Task: estimate the HLE16 result for Tl2HgSiSe4 in I-42m.
Answer: calculated E_gap 1.85 eV

Q: What does LDA give for Co3MoN4 in Pmn2_1?
A: The calculated E_gap is 0.00 eV.

Task: estimate the QSGW result for 4H-SiC (under 10 GPa).
Answer: calculated E_gap 3.51 eV
Experiment gives SiC (4H, P63mc) at ambient pressure a band gap of 3.1 eV (298 K).

Q: What does HSE06 give for Cd3SnS2Te2 in P3m1 (at 6 GPa)?
A: The calculated E_gap is 0.72 eV.

Task: estimate the N12 result for SrHfO3 in Cmcm (keeping the SrPtO3 lattice).
Answer: calculated E_gap 3.05 eV
Measurements on unstrained SrHfO3 (cubic perovskite, Pm-3m) find a band gap of 6.1 eV.

Q: What does rev-vdW-DF2 give for VGe2 in I4/mmm?
A: The calculated E_gap is 0.00 eV.

Task: estimate the r2SCAN result for HfMoSn2S8 in C2/m.
Answer: calculated E_gap 0.00 eV

Task: estimate the HLE17 result for SrCo2P2 in P3_221 (keeping the SrIr2P2 lattice).
Answer: calculated E_gap 0.00 eV

Task: estimate the LDA result for PbZn3SeTe3 in Pmm2.
Answer: calculated E_gap 0.60 eV

Task: estimate the HISS result for TaW3 in Immm (biaxially strained by +2% in the (001) plane, cell otherwise fixed).
Answer: calculated E_gap 0.00 eV

Task: estimate the HSE06 result for ordered PbS0.6Te0.4 in I-4m2.
Answer: calculated E_gap 0.76 eV

Task: estimate the HISS result for Zr2Co2NiIr in C2/m.
Answer: calculated E_gap 0.00 eV

Task: estimate the EV93 result for YAuO2 in R-3m.
Answer: calculated E_gap 3.01 eV

Q: What does PBEsol give for η-AuSn4 in Ccce (uniaxially strained by +0.8% along [100])?
A: The calculated E_gap is 0.00 eV.

Task: estimate the mBEEF result for HfTiAg in P4/nmm.
Answer: calculated E_gap 0.00 eV

Task: estimate the SOGGA11-X result for ordered Rb0.75K0.25I in Cmmm.
Answer: calculated E_gap 6.15 eV

Q: What does r2SCAN give for LiMgAu2 in Cmmm?
A: The calculated E_gap is 0.00 eV.

Task: estimate the r²SCAN-L result for LiSi2Sb3 in Imm2.
Answer: calculated E_gap 0.00 eV

Task: estimate the HSE06 result for MoTaAlC in P6_3mc.
Answer: calculated E_gap 0.00 eV

Task: estimate the sX-LDA result for Sr2ZnSeO6 in Fm-3m.
Answer: calculated E_gap 2.90 eV

Q: What does DD-RSH-CAM give for ZnCd2C3N6 in C2/m (biaxially strained by +2% in the (010) plane, cell otherwise fixed)?
A: The calculated E_gap is 4.53 eV.

Q: What does GW (G₀W₀@PBE) give for AlB2-type ScB2 in P6/mmm?
A: The calculated E_gap is 0.00 eV.
In experiments on ScB2 (P6/mmm), the band gap is 0 eV (a metal, no gap).

Task: estimate the HSE06 result for Cu2HgSnSe2Te2 in Fmm2 (remark: doubtful).
Answer: calculated E_gap 0.24 eV

Task: estimate the DD-r²SCANH result for K2Ba2AsP in P-4m2.
Answer: calculated E_gap 2.15 eV